[r2SCAN with HSE06 band edges] Ca2NbN3 (space group C2/c, no. 15), V_N, 8f site at (0.14, 0.44, 0.06), most favorable growth conditions for the defect (remark: further charges may be stable): ΔH_f (E_F = E_VBM + E_g/2) = -0.30 eV
[r2SCAN with HSE06 band edges] SrLaMgTaO6 (space group Pc), Tm on La's site, in the growth that favours it most (remark: further charges may be stable): ΔH_f (E_F = E_VBM + E_g/2) = 0.64 eV
[r2SCAN with HSE06 band edges] Ruddlesden–Popper Sr3Ti2O7 (space group I4/mmm, no. 139), Ti_i, at the allowed chemical potentials that minimize its formation energy (remark: further charges may be stable): ΔH_f (E_F = E_VBM + E_g/2) = -3.90 eV
[r2SCAN with HSE06 band edges] TiSnO4 (space group I41md), Al on Sn's site, in the growth that favours it most: ΔH_f (E_F = E_VBM + E_g/2) = 0.72 eV
[r2SCAN with HSE06 band edges] CaWO4 (space group I41/a, no. 88), Nb_W, at the allowed chemical potentials that minimize its formation energy (remark: further charges may be stable): ΔH_f (E_F = E_VBM + E_g/2) = 0.32 eV
[r2SCAN with HSE06 band edges] BaLa2PdO5 (space group P4/mbm), K on Ba's site, in the growth that favours it most (remark: further charges may be stable): ΔH_f (E_F = E_VBM + E_g/2) = -0.63 eV
[r2SCAN with HSE06 band edges] Ti3O3N2 (space group Cm), Cl on O's site, site 2a at 0.91 0 0.56, in equilibrium with the phases into which the crystal would decompose (remark: further charges may be stable): ΔH_f (E_F = E_VBM + E_g/2) = 1.00 eV
[r2SCAN with HSE06 band edges] YScO3 (space group P63cm), interstitial Sc, in the growth that favours it most: ΔH_f (E_F = E_VBM + E_g/2) = -1.39 eV
[r2SCAN with HSE06 band edges] BiZn2VO6 (space group P-1), Bi on Zn's site, site 2i at 0.28 0.91 0.59, in the growth that favours it most (remark: further charges may be stable): ΔH_f (E_F = E_VBM + E_g/2) = 0.16 eV
[r2SCAN with HSE06 band edges] scheelite-type SrWO4, Nb_W, at the allowed chemical potentials that minimize its formation energy (remark: further charges may be stable): ΔH_f (E_F = E_VBM + E_g/2) = 0.49 eV
[r2SCAN with HSE06 band edges] AgInW2O8 (space group P2/c, no. 13), Mg_In, at the allowed chemical potentials that minimize its formation energy (remark: further charges may be stable): ΔH_f (E_F = E_VBM + E_g/2) = 0.32 eV
[r2SCAN with HSE06 band edges] TmMoO4F (space group C2/m, no. 12), Nb_Mo, at the allowed chemical potentials that minimize its formation energy (remark: further charges may be stable): ΔH_f (E_F = E_VBM + E_g/2) = 1.90 eV
[r2SCAN with HSE06 band edges] BaGe2O5 (space group Cmce, no. 64), Al_Ge, 8f site at (0, 0.17, 0.82), most favorable growth conditions for the defect (remark: further charges may be stable): ΔH_f (E_F = E_VBM + E_g/2) = 0.73 eV
[r2SCAN with HSE06 band edges] Bi10Mo3O24 (space group C2, no. 5), Sn_Bi, Wyckoff 4c, x = 0.24, y = 0.48, z = 0.81, in the chemical potential limit that most favors the defect: ΔH_f (E_F = E_VBM + E_g/2) = 1.09 eV
[r2SCAN with HSE06 band edges] WO3 (space group P-421m, no. 113), V_O, site 4e, (x, y, z) = (0.24, 0.74, 0.51), μ limit with the lowest defect E_form (remark: further charges may be stable; The perfect crystal gains by a distortion that a defect or a carrier set off in another calculation, so it is probably unstable at 0 K, and these numbers are for the undistorted form): ΔH_f (E_F = E_VBM + E_g/2) = -1.15 eV
[r2SCAN with HSE06 band edges] CuMgVO4 (space group Cmcm), Si on V's site, in the growth that favours it most: ΔH_f (E_F = E_VBM + E_g/2) = 0.51 eV
[r2SCAN with HSE06 band edges] OI-HfO2, Ta_Hf, at the allowed chemical potentials that minimize its formation energy: ΔH_f (E_F = E_VBM + E_g/2) = -0.92 eV
[r2SCAN with HSE06 band edges] cubic Mg3As2 (space group Ia-3, no. 206), Mn_Mg, at the allowed chemical potentials that minimize its formation energy (remark: further charges may be stable): ΔH_f (E_F = E_VBM + E_g/2) = 0.24 eV
[r2SCAN with HSE06 band edges] zinc-blende GaN (space group F-43m), S on N's site, in the growth that favours it most (remark: further charges may be stable): ΔH_f (E_F = E_VBM + E_g/2) = 0.99 eV
[r2SCAN with HSE06 band edges] BaLa2Sc2O7 (space group P42/mnm, no. 136), K_Ba, at the allowed chemical potentials that minimize its formation energy: ΔH_f (E_F = E_VBM + E_g/2) = -0.63 eV
[r2SCAN with HSE06 band edges] diamond cubic Si (space group Fd-3m), Pt on Si's site, in the growth that favours it most: ΔH_f (E_F = E_VBM + E_g/2) = 1.81 eV
[r2SCAN+rVV10 with HSE06 band edges] Ca4Bi2O (space group I4/mmm, no. 139), Tm_Ca, Wyckoff 4c, x = 0, y = 0.5, z = 0, in the chemical potential limit that most favors the defect (remark: further charges may be stable): ΔH_f (E_F = E_VBM + E_g/2) = 0.04 eV
[r2SCAN with HSE06 band edges] La2GaN3 (space group C2/c, no. 15), Mg_Ga, atomic chemical potentials pinned by the products of host decomposition (remark: further charges may be stable): ΔH_f (E_F = E_VBM + E_g/2) = 0.63 eV
[r2SCAN with HSE06 band edges] fergusonite HoTaO4 (space group C2/c, no. 15), Zr_Ho, at the allowed chemical potentials that minimize its formation energy (remark: further charges may be stable): ΔH_f (E_F = E_VBM + E_g/2) = -1.04 eV